Calculated properties

[r²SCAN+D4] rhombohedral Zr₂PTe₂ (space group R3̄m), (0001) surface plane: E_vac − EF = 5.2 eV
[r2SCAN meta-GGA] Sc2Fe3Al (space group P63/mmc), (11-21) surface: surface energy σ = 2.0 J m⁻²
[r2SCAN meta-GGA] cubic TiVRe₂ (space group Fm3̄m): E_f = -0.5 eV/atom
[r2SCAN meta-GGA] Hf₃AlC₂ MAX phase, (0001) surface plane: DFT-r2SCAN adsorption energy of atomic hydrogen = -1.57 eV
[r2SCAN meta-GGA] hexagonal BaZnBe₂O₄ (space group P6̄2c): volume = 12 Å³ per atom
[r²SCAN+rVV10] tetragonal Ag₂BeSnTe₄ (space group I4̄2m): E_f = -0.2 eV/atom
[r2SCAN meta-GGA] tetragonal SrRh₂P₂ (space group I4/mmm), (116) surface plane: surface energy σ = 0.9 J m⁻²
[RPBE] orthorhombic LaPd₂Ge (space group Pnma), (201) surface plane: E_ads(H) from RPBE = -0.38 eV